Calculations on rutile vanadium dioxide (-1.2% uniaxial strain along [001]) with LDA yield a net spin moment of 0.29 Bohr magnetons per atom.

Calculations on LuCo4Ge2 [No. 136] with PBE yield a net spin moment of 0.06 Bohr magnetons per atom.

Calculations on Rb4NiAu6Si2 [No. 166] with PBE yield a net spin moment of 0.00 Bohr magnetons per atom.

With PBEsol, we obtain for Co4Pd3Ni [No. 38] a net spin moment of 1.09 Bohr magnetons per atom.